At the r2SCAN level, missing O atom near the interface of amorphous Al$_2$O$_3$ with amorphous InGaZnO$_4$ (0.7 Å into the amorphous InGaZnO4 from interface 2, total charge +2, reaction: H in the O vacancy + H on a nearby anion → the vacancy + H2) (remark: one path at one site in one model; may include a change elsewhere in the stack; not checked against measurements) shows an activation energy of the forward reaction of 1.04 eV, a reverse reaction barrier of 0.22 eV and a reaction energy of 0.82 eV.

According to r2SCAN, a Si dangling bond (backed by three Si, a model of the Pb1 centre) near the interface of (001) silicon with a SiO$_2$ overlayer (0.6 Å into the Si from interface 2, total charge 0, reaction: Si• + H2 → Si-H + H) (remark: one path at one site in one model; the same calculation in HSE06 missed its lab check) has an activation energy of the forward reaction of 1.03 eV.

According to r2SCAN+rVV10, a threefold-coordinated N with a dangling bond (bonded to three Ga) near SiO$_2$/GaN interfaces on polar GaN faces (0.8 Å into the GaN from interface 2, the N face, (000-1), of GaN against SiO2, total charge 0, reaction: N• + H2 → N-H + H) (remark: one path at one site in one model; a higher saddle may be missing; not checked against measurements) has an activation energy of the forward reaction of 0.60 eV and a reverse reaction barrier of 0.95 eV.

According to HISS, normal Hf-O bond near the interface of a-HfO$_2$ on a-SiO$_2$ (2.1 Å into the amorphous HfO2 from interface 1, total charge 0, reaction: Hf-O + H2 → Hf-H + H-O) (remark: one path at one site in one model; not checked against measurements) has an activation energy of the forward reaction of 1.99 eV, a reverse reaction barrier of 0.34 eV and a reaction energy of 1.65 eV.